Q: What does DFT-HSE06 give for Zr migration by the vacancy mechanism in cubic Sc2O3 in Ia-3 (path: the lowest for long-range travel, on Sc's site, paired with a vacancy of Sc, charge -2) (remark: a rival form or path lies close; not checked against measurements)?
A: The ΔV<sub>m</sub> (> 0 if the migration barrier rises under compression) is -3.5 Å³, the strain derivative of the migration barrier for biaxial strain in the (001) plane (tensile positive), minimum over orientations is -111 meV/%, the biaxial strain sensitivity of the activation energy for migration, (001) plane, tension positive, signed maximum over orientations is 168 meV/%, the lowest (signed) strain coefficient of the migration energy among orientations, under uniaxial tension along [110] is -89 meV/% and the largest (most positive) strain coefficient of the migration energy among orientations, under uniaxial tension along [110] is 136 meV/%.

Q: What does DFT-PBEsol give for interstitial sulfur (S<sub>i</sub>) diffusion in ZnO (path: the lowest for long-range travel, charge 0) (remark: a rival form or path lies close; not checked against measurements)?
A: The ΔV<sub>m</sub> (> 0 if the migration barrier rises under compression) is 0.6 Å³, the slope of migration energy vs. tensile biaxial strain in the (001) plane is -32 meV/%, the lowest (signed) strain coefficient of the migration energy among orientations, under uniaxial tension along [100] is -29 meV/% and the largest (most positive) strain coefficient of the migration energy among orientations, under uniaxial tension along [100] is 33 meV/%.

Q: What does DFT-HSE06 give for In migration by the vacancy mechanism in C in Fd-3m (path: the lowest for long-range travel, on C's site, paired with a vacancy of C, charge -2) (remark: depends on the cell's size; the same calculation in r2SCAN missed its lab check)?
A: The ΔV<sub>m</sub> (> 0 if the migration barrier rises under compression) is 5.9 Å³, the strain derivative of the migration barrier for biaxial strain in the (001) plane (tensile positive), minimum over orientations is -523 meV/%, the biaxial strain sensitivity of the activation energy for migration, (001) plane, tension positive, signed maximum over orientations is 126 meV/%, the lowest (signed) strain coefficient of the migration energy among orientations, under uniaxial tension along [110] is -259 meV/% and the largest (most positive) strain coefficient of the migration energy among orientations, under uniaxial tension along [110] is 308 meV/%.

Task: estimate the DFT-HSE06 result for Ni migration by the interstitial mechanism in wurtzite BeO in P63mc (path: the lowest for long-range travel within one plane, charge 0) (remark: a rival form or path lies close; not checked against measurements).
Answer: ΔV<sub>m</sub> (> 0 if the migration barrier rises under compression) 0.1 Å³, slope of migration energy vs. tensile biaxial strain in the (001) plane -22 meV/%, lowest (signed) strain coefficient of the migration energy among orientations, under uniaxial tension along [100] -63 meV/% and largest (most positive) strain coefficient of the migration energy among orientations, under uniaxial tension along [100] 83 meV/%

Q: What does DFT-PBEsol give for interstitial gold (Au<sub>i</sub>) diffusion in CuAu-I ordered InGaAs<sub>2</sub> (an ordered alloy, path: the lowest for long-range travel within one plane, charge +1) (remark: a rival form or path lies close; not checked against measurements)?
A: The ΔV<sub>m</sub> (> 0 if the migration barrier rises under compression) is -6.4 Å³, the slope of migration energy vs. tensile biaxial strain in the (001) plane is 51 meV/%, the lowest slope of migration energy versus tensile strain among orientations, uniaxial stress along [100] (tetragonal axes) is -20 meV/% and the highest slope of migration energy versus tensile strain among orientations, uniaxial stress along [100] (tetragonal axes) is 67 meV/%.

Task: estimate the DFT-PBEsol result for interstitial nitrogen (N<sub>i</sub>) diffusion in ZrSiO<sub>4</sub> in I4<sub>1</sub>/amd, No. 141 (path: the lowest for long-range travel, charge -3) (remark: a rival form or path lies close; not checked against measurements).
Answer: ΔV<sub>m</sub> (> 0 if the migration barrier rises under compression) -5.0 Å³, slope of migration energy vs. tensile biaxial strain in the (001) plane 129 meV/%, lowest (signed) strain coefficient of the migration energy among orientations, under uniaxial tension along [100] 58 meV/% and largest (most positive) strain coefficient of the migration energy among orientations, under uniaxial tension along [100] 64 meV/%

Q: What does DFT-HSE06 give for Sc migration by the vacancy mechanism in theta-Al2O3 in C2/m (path: the lowest for long-range travel along one line, on Al's site, paired with a vacancy of Al, charge -3) (remark: a rival form or path lies close; not checked against measurements)?
A: The ΔV<sub>m</sub> (> 0 if the migration barrier rises under compression) is 0.9 Å³, the slope of migration energy vs. tensile biaxial strain in the (001) plane is -26 meV/% and the dE_m/dε (uniaxial stress ∥ [100], tensile ε > 0) is 73 meV/%.

Q: What does DFT-HSE06 give for interstitial platinum (Pt<sub>i</sub>) diffusion in fluorite CaF<sub>2</sub> (path: the lowest for long-range travel, charge 0) (remark: a rival form or path lies close; not checked against measurements)?
A: The ΔV<sub>m</sub> (> 0 if the migration barrier rises under compression) is -1.7 Å³, the strain derivative of the migration barrier for biaxial strain in the (001) plane (tensile positive), minimum over orientations is -10 meV/%, the biaxial strain sensitivity of the activation energy for migration, (001) plane, tension positive, signed maximum over orientations is 28 meV/%, the lowest (signed) strain coefficient of the migration energy among orientations, under uniaxial tension along [110] is -37 meV/% and the largest (most positive) strain coefficient of the migration energy among orientations, under uniaxial tension along [110] is 51 meV/%.

Task: estimate the DFT-PBEsol result for migration of the C<sub>O</sub>–v<sub>O</sub> pair in α-quartz GeO<sub>2</sub> in P3<sub>1</sub>21, No. 152 (path: the lowest for long-range travel along one line, charge -2) (remark: a rival form or path lies close; not checked against measurements).
Answer: ΔV<sub>m</sub> (> 0 if the migration barrier rises under compression) 12.3 Å³, slope of migration energy vs. tensile biaxial strain in the (001) plane -72 meV/%, lowest (signed) strain coefficient of the migration energy among orientations, under uniaxial tension along [100] -93 meV/% and largest (most positive) strain coefficient of the migration energy among orientations, under uniaxial tension along [100] 36 meV/%

Task: estimate the DFT-r2SCAN result for interstitial iron (Fe<sub>i</sub>) diffusion in MgO (path: the lowest for long-range travel, charge +2) (remark: a rival form or path lies close; not checked against measurements).
Answer: ΔV<sub>m</sub> (> 0 if the migration barrier rises under compression) 0.8 Å³

Q: What does DFT-r2SCAN give for interstitial helium (He<sub>i</sub>) diffusion in Nb (path: the lowest for long-range travel) (remark: an unconfirmed saddle; the same calculation in PBEsol missed its lab check)?
A: The ΔV<sub>m</sub> (> 0 if the migration barrier rises under compression) is 0.3 Å³, the strain derivative of the migration barrier for biaxial strain in the (110) plane (tensile positive), minimum over orientations is -3 meV/%, the biaxial strain sensitivity of the activation energy for migration, (110) plane, tension positive, signed maximum over orientations is -1 meV/%, the lowest (signed) strain coefficient of the migration energy among orientations, under uniaxial tension along [100] is -1 meV/% and the largest (most positive) strain coefficient of the migration energy among orientations, under uniaxial tension along [100] is -1 meV/%.

Task: estimate the DFT-r2SCAN result for migration of the Nb<sub>Zr</sub>–v<sub>Zr</sub> pair in B1 ZrN (path: the lowest for long-range travel) (remark: a rival form or path lies close; not checked against measurements).
Answer: ΔV<sub>m</sub> (> 0 if the migration barrier rises under compression) 7.9 Å³, strain derivative of the migration barrier for biaxial strain in the (001) plane (tensile positive), minimum over orientations -350 meV/%, biaxial strain sensitivity of the activation energy for migration, (001) plane, tension positive, signed maximum over orientations -132 meV/%, lowest (signed) strain coefficient of the migration energy among orientations, under uniaxial tension along [100] -144 meV/% and largest (most positive) strain coefficient of the migration energy among orientations, under uniaxial tension along [100] 35 meV/%

Task: estimate the DFT-PBEsol result for Pd migration by the interstitial mechanism in cubic Y2O3 in Ia-3 (path: the lowest for long-range travel, charge 0) (remark: a rival form or path lies close; not checked against measurements).
Answer: ΔV<sub>m</sub> (> 0 if the migration barrier rises under compression) -3.1 Å³, strain derivative of the migration barrier for biaxial strain in the (001) plane (tensile positive), minimum over orientations 15 meV/%, biaxial strain sensitivity of the activation energy for migration, (001) plane, tension positive, signed maximum over orientations 38 meV/%, lowest (signed) strain coefficient of the migration energy among orientations, under uniaxial tension along [110] 4 meV/% and largest (most positive) strain coefficient of the migration energy among orientations, under uniaxial tension along [110] 27 meV/%

Q: What does DFT-HSE06 give for interstitial silicon (Si<sub>i</sub>) diffusion in rhombohedral perovskite LaAlO<sub>3</sub> (path: the lowest for long-range travel, charge +4) (remark: rough, as the host's stress is far from linear; depends on the cell's size; a rival form or path lies close; not checked against measurements)?
A: The ΔV<sub>m</sub> (> 0 if the migration barrier rises under compression) is 5.7 Å³, the slope of migration energy vs. tensile biaxial strain in the (001) plane is 93 meV/%, the lowest (signed) strain coefficient of the migration energy among orientations, under uniaxial tension along [100] is -88 meV/% and the largest (most positive) strain coefficient of the migration energy among orientations, under uniaxial tension along [100] is 102 meV/%.

Task: estimate the DFT-r2SCAN result for In migration by the vacancy mechanism in Ta in Im-3m (path: the lowest for long-range travel, on Ta's site, paired with a vacancy of Ta) (remark: a rival form or path lies close; the same calculation in PBEsol missed its lab check).
Answer: ΔV<sub>m</sub> (> 0 if the migration barrier rises under compression) 0.2 Å³, strain derivative of the migration barrier for biaxial strain in the (110) plane (tensile positive), minimum over orientations -55 meV/%, biaxial strain sensitivity of the activation energy for migration, (110) plane, tension positive, signed maximum over orientations 37 meV/%, lowest (signed) strain coefficient of the migration energy among orientations, under uniaxial tension along [100] -10 meV/% and largest (most positive) strain coefficient of the migration energy among orientations, under uniaxial tension along [100] 4 meV/%

Q: What does DFT-r2SCAN give for migration of the S<sub>O</sub>–v<sub>O</sub> pair in anatase (TiO<sub>2</sub>) (path: the lowest for long-range travel, charge +2) (remark: a rival form or path lies close; not checked against measurements)?
A: The ΔV<sub>m</sub> (> 0 if the migration barrier rises under compression) is 3.9 Å³, the slope of migration energy vs. tensile biaxial strain in the (001) plane is 48 meV/%, the lowest (signed) strain coefficient of the migration energy among orientations, under uniaxial tension along [100] is -38 meV/% and the largest (most positive) strain coefficient of the migration energy among orientations, under uniaxial tension along [100] is 77 meV/%.

Task: estimate the DFT-r2SCAN result for interstitial indium (In<sub>i</sub>) diffusion in cubic ZnS (path: the lowest for long-range travel, charge +1) (remark: a rival form or path lies close; not checked against measurements).
Answer: ΔV<sub>m</sub> (> 0 if the migration barrier rises under compression) 4.7 Å³, strain derivative of the migration barrier for biaxial strain in the (001) plane (tensile positive), minimum over orientations -25 meV/%, biaxial strain sensitivity of the activation energy for migration, (001) plane, tension positive, signed maximum over orientations -5 meV/%, lowest (signed) strain coefficient of the migration energy among orientations, under uniaxial tension along [110] -68 meV/% and largest (most positive) strain coefficient of the migration energy among orientations, under uniaxial tension along [110] 50 meV/%